CaZn2 (Imma) was studied in r²SCAN, where its compression modulus equals 50 GPa.

Within r²SCAN+U, Ca$_3$Cr$_2$Ti$_3$O$_{12}$ (No. 230) is found to have a shear modulus of elasticity of 69 GPa and an elastic modulus (E) of 177 GPa.